DFT results

Task: estimate the DFT-HSE06 result for tetragonal Ni3RhZr8 in P422.
Answer: electronic density of states near the Fermi level (within about 0.4 eV) 0.797 states/eV per atom, G_Hill 12.07 GPa, polycrystalline Young's modulus (Hill) 35.11 GPa, highest zone-center phonon frequency of the computed cell 217.2 1/cm, excess enthalpy over a mechanical mixture of I4/mcm RhZr2 and I4/mcm NiZr2 -4.017 meV per atom and VRH Poisson's ratio 0.454

Task: estimate the DFT-r2SCAN result for Zr6Al2GaC3 in C2/m.
Answer: electronic density of states near the Fermi level (within about 0.4 eV) 0.352 states/eV per atom